Calculated properties

HfSnSe2Te2 (No. 164), neutral Sn on the Se site (SnSe), 24-site supercell, all Δμ = 0 relative to the elemental phases by MS-B86bl (remark: doubtful: it includes the strain energy of another functional's geometry) => E_form 1.50 eV
NbV2Ga2 (C2/m), neutral Ga vacancy, 30-atom cell, from the pure elements by HSE06 (remark: doubtful: it includes the strain energy of another functional's geometry) => E_form 3.33 eV
ordered HfSe1.4Te0.6 (No. 8), neutral Te monovacancy (VTe) (site 1 of 3), 30-site supercell, all Δμ = 0 relative to the elemental phases by PET-OMAD-S+D3(BJ) (machine-learned potential) => E_form 2.92 eV
Cd3Zn3S4Te2 (No. 8), neutral Cd on the Te site (CdTe) (next to 1 Cd and 3 Zn), 36-site supercell, all Δμ = 0 relative to the elemental phases by PBEsol => E_form 1.95 eV
Au12Ag3Cu (No. 123), neutral Cu on the Ag site (CuAg) (site 2 of 2), 32-site supercell, all Δμ = 0 relative to the elemental phases by r2SCAN => E_form 0.22 eV
SrAg6Sn2 (No. 123), neutral Sr monovacancy (VSr), 36-site supercell, all Δμ = 0 relative to the elemental phases by HSE06 (remark: doubtful: it includes the strain energy of another functional's geometry) => E_form 3.33 eV
InGa4BAs6 (No. 115), neutral B on the As site (BAs) (next to 2 Ga and 2 In), 24-site supercell, all Δμ = 0 relative to the elemental phases by PBEsol => E_form 2.33 eV
Ga7AlN5P3 (No. 6), neutral N monovacancy (VN) (site 2 of 5), 32-site supercell, all Δμ = 0 relative to the elemental phases by r2SCAN+D3(BJ) (remark: doubtful: it includes the strain energy of another functional's geometry) => E_form 2.06 eV
CdSiAs2 (No. 115), neutral As monovacancy (VAs), 32-site supercell, all Δμ = 0 relative to the elemental phases by PBEsol => E_form 0.89 eV
La2YFe9 (No. 166), neutral La monovacancy (VLa), 36-site supercell, all Δμ = 0 relative to the elemental phases by PBEsol => E_form 2.29 eV
Hf5In3 (No. 65), neutral Hf monovacancy (VHf) (site 2 of 3), supercell size: 32 atoms, chemical potential limit: In-rich by r2SCAN => E_form 1.58 eV
WMo2Se2Te4 (No. 187), neutral Mo monovacancy (VMo), 36-site supercell, all Δμ = 0 relative to the elemental phases by r2SCAN+rVV10 => E_form 3.25 eV